Tl2PdFBr3 (Amm2), I atom occupying a Br lattice site (site 1 of 2), substituted fraction x = 1/12
functional: HISS
remark: doubtful
computed max. energy gap near EF: 2.053 eV

Mo2Cr (P-3m1), Re atom occupying a Mo lattice site, substituted fraction x = 1/18
functional: r²SCAN
substitution energy E_sub: -0.21 eV

Zr2MoGe6 (C222), neutral Mo vacancy, 36-atom cell
functional: rVV10
mean density of states in a window of roughly ±0.4 eV centred on EF: 0.383 states/eV per atom

Au2Sb(0001) surface (P63/mmc), 8.6 Å thick film
functional: HSE06
remark: doubtful
vacuum work function: 4.53 eV

Hf4GeC2Bi (P-6m2)
functional: PBEsol
lowest zone-centre optic mode frequency (negative when imaginary): 52.95 cm⁻¹

Nb2WTiO8(010) surface (Cmmm), 10.3 Å thick film
functional: PBEsol+DMFT
largest local d moment surviving at long times in the paramagnet: 0.153 μB
largest equal-time local magnetic moment of any d shell: 1.482 μB
mass enhancement m*/m: 1.095

Ti2InN (R-3m), Sn substituting for In, 1 in 7
functional: r²SCAN
mean density of states in a window of roughly ±0.4 eV centred on EF: 0.582 states/eV per atom

Zr6C2N (P-31m)
functional: r²SCAN
remark: doubtful: the cell's symmetry or starting geometry may have kept it from a lower structure
a-axis lattice constant: 5.736 angstrom

Ga5Al2As3Sb4 (Imm2), neutral As-on-Sb antisite (next to 1 Al and 3 Ga), 28-atom cell, from the pure elements
functional: HSE06
remark: doubtful: it includes the strain energy of another functional's geometry
formation enthalpy: -0.48 eV

SnGe7Se7Te (Pmm2), neutral Ge vacancy defect (site 1 of 5), 32 atoms per supercell, pure elements as reference
functional: LDA
remark: doubtful: it includes the strain energy of another functional's geometry
formation enthalpy: 0.88 eV

NaBiZr2O6 (C2/m), neutral O vacancy defect (3-fold site), 30 atoms per supercell, pure elements as reference
functional: r²SCAN+D3(BJ)-ATM
formation enthalpy: 4.36 eV

Ti5V3C2N2(010) surface (Cm), 6.8 Å thick film
functional: r²SCAN
remark: doubtful: differences from other cells or methods may come from unequal k-meshes, smearings or other settings
maximum local spin moment: 1.002 μB